{"compound": "BiMgCaI", "space_group": "R-3m, rhombohedral", "method": "PET-OMat-S+D3(BJ) (machine-learned potential)", "c44 [GPa]": 10.61, "Poisson's ratio from the Hill-averaged bulk and shear moduli": 0.263}
{"compound": "Na2RbCsS2", "space_group": "P4mm, tetragonal", "method": "PET-OMAD-S+D3(BJ) (machine-learned potential)", "c44 [GPa]": 10.51, "Poisson's ratio from the Hill-averaged bulk and shear moduli": 0.295, "polycrystalline longitudinal elastic wave velocity v_l [km s⁻¹]": 3.578, "polycrystalline transverse sound velocity [km s⁻¹]": 1.928, "Debye temperature Θ_D from the average sound velocity [K]": 214.7}
{"compound": "Zn2Hg3CdSe6", "space_group": "P3m1, trigonal", "method": "PET-MAD-S 1.6 (machine-learned potential)", "c44 [GPa]": 15.65, "Poisson's ratio from the Hill-averaged bulk and shear moduli": 0.345, "polycrystalline longitudinal elastic wave velocity v_l [km s⁻¹]": 3.311, "polycrystalline transverse sound velocity [km s⁻¹]": 1.610, "Debye temperature Θ_D from the average sound velocity [K]": 179.1}
{"compound": "V3InC2", "space_group": "P63/mmc", "method": "PET-MAD-S 1.6 (machine-learned potential)", "c44 [GPa]": 115.0, "Poisson's ratio from the Hill-averaged bulk and shear moduli": 0.207, "polycrystalline longitudinal elastic wave velocity v_l [km s⁻¹]": 6.877, "polycrystalline transverse sound velocity [km s⁻¹]": 4.179, "Debye temperature Θ_D from the average sound velocity [K]": 604.2}